DFT results

Task: estimate the MS1 result for the (100) face of CrBO4 (I-4, tetragonal) (4.6-Å-thick slab).
Answer: largest spin moment on one atom 1.057 μB

Task: estimate the DFT (PBEsol) result for CoNiAs (Pnma).
Answer: elastic Debye temperature 379.1 K